{"compound": "low-density amorphous structure of InGaZnO4 at 5.24 grams per cubic centimetre", "system": "Ga atom (bonded to 4 O; 3.64 Å from the defect) at an O vacancy (charge +2; the missing O was bonded to 2 Ga and 1 Zn; nearest metals Zn at 1.7 Å, Ga at 2.6 Å, Ga at 2.8 Å, Ga at 3.6 Å and Ga at 3.7 Å)", "method": "HSE06 on r2SCAN geometries", "remark": "such values missed their lab check; a learned potential made the glass; includes a lasting rearrangement of the glass", "⁷¹Ga C_Q [MHz]": -18.8}
{"compound": "a-InGaZnO (In:Ga:Zn = 1:3:2)", "system": "Ga atom (bonded to 4 O; 3.56 Å from the defect) at an O vacancy holding two H (charge +2; as one H on metal and a hydroxyl; the missing O was bonded to 1 In, 1 Ga and 2 Zn; nearest metals Ga at 1.7 Å, Zn at 2.1 Å, Zn at 2.3 Å, In at 2.8 Å and Ga at 3.5 Å)", "method": "LAK on r2SCAN geometries", "remark": "such values missed their lab check; a learned potential made the glass", "⁷¹Ga C_Q [MHz]": 6.9}
{"compound": "amorphous In-Ga-Zn oxide (In:Ga:Zn = 1:2:1)", "system": "Ga atom (bonded to 6 O; to 5 O without the defect; 3.80 Å from the defect) at an O vacancy holding one H (charge +1; as H on metal; the missing O was bonded to 1 In, 1 Ga and 1 Zn; nearest metals Ga at 1.8 Å, In at 2.1 Å, Zn at 2.5 Å, Ga at 2.8 Å and Zn at 3.4 Å)", "method": "HSE06 on r2SCAN geometries", "remark": "such values missed their lab check; a learned potential made the glass", "⁷¹Ga C_Q [MHz]": 4.5}
{"compound": "amorphous ternary oxide containing gallium and zinc in a mole ratio of 1 to 2", "system": "Ga atom (with a share of the trapped electrons; neighbours O at 1.89, 1.91 and 1.96 Å; nearest metal Zn at 2.38 Å; 5.68 Å from the defect) at interstitial H (charge -1; as a hydroxyl; nearest metals Zn at 2.4 Å, Ga at 2.5 Å, Zn at 2.5 Å, Zn at 2.5 Å and Ga at 3.0 Å)", "method": "r²SCAN", "remark": "such values missed their lab check; a learned potential made the glass; metals trap two of the electrons, and in HSE06 such forms are almost never as stable as charge +1", "⁷¹Ga C_Q [MHz]": -18.8, "asymmetry parameter of the nuclear quadrupole interaction": 0.42}
{"compound": "a-InGaZnO (In:Ga:Zn = 2:3:1)", "system": "Ga atom (bonded to 5 O; 2.51 Å from the defect) at an O vacancy holding two H (charge +2; as one H on metal and a hydroxyl; the missing O was bonded to 1 In and 2 Ga; nearest metals Ga at 2.0 Å, In at 2.0 Å, Ga at 2.5 Å, Zn at 3.5 Å and Ga at 3.5 Å)", "method": "HSE06 on r2SCAN geometries", "remark": "such values missed their lab check; a learned potential made the glass", "⁷¹Ga C_Q [MHz]": -10.6}
{"compound": "non-crystalline Ga2O3", "system": "Ga atom (bonded to 5 O at 1.90 to 1.97 Å) (the lower in coupling of 2 such), quenched, defect-free, sample ID 2", "method": "r2SCAN with semicore states", "remark": "such values missed their lab check; a learned potential made the glass", "⁷¹Ga C_Q [MHz]": 17.7}
{"compound": "amorphous ternary oxide containing indium and gallium in a mole ratio of 1 to 5", "system": "Ga atom (neighbours O at 1.87, 1.91, 2.00 and 2.09 Å; H at 1.59 Å; nearest metal Ga at 3.01 Å; 1.59 Å from the defect) at an O vacancy holding two H (charge 0; as two H on metals; the missing O was bonded to 1 In and 3 Ga; nearest metals Ga at 2.1 Å, Ga at 2.1 Å, In at 2.3 Å, Ga at 2.8 Å and In at 3.5 Å)", "method": "LAK on r2SCAN geometries", "remark": "such values missed their lab check; a learned potential made the glass", "⁷¹Ga C_Q [MHz]": -26.3, "asymmetry parameter of the nuclear quadrupole interaction": 0.11}
{"compound": "a-InGaZnO (In:Ga:Zn = 1:1:2)", "system": "Ga atom (bonded to 4 O; 2.65 Å from the defect) at an O vacancy (charge 0; the missing O was bonded to 1 In, 1 Ga and 2 Zn; nearest metals In at 1.5 Å, Zn at 2.2 Å, Zn at 2.3 Å, Ga at 2.7 Å and Zn at 3.5 Å)", "method": "LAK on r2SCAN geometries", "remark": "such values missed their lab check; a learned potential made the glass", "⁷¹Ga C_Q [MHz]": 25.5}
{"compound": "amorphous ternary oxide containing gallium and zinc in a mole ratio of 5 to 1", "system": "Ga atom (bonded to 5 O; 3.90 Å from the defect) at an O vacancy holding one H (charge +1; as H on metal; the missing O was bonded to 2 Ga and 2 Zn; nearest metals Ga at 1.9 Å, Zn at 2.0 Å, Zn at 2.3 Å, Ga at 2.4 Å and Ga at 3.2 Å)", "method": "r²SCAN", "remark": "such values missed their lab check; a learned potential made the glass; the sign means little, as η is near 1", "⁷¹Ga C_Q [MHz]": 27.3, "asymmetry parameter of the nuclear quadrupole interaction": 0.97}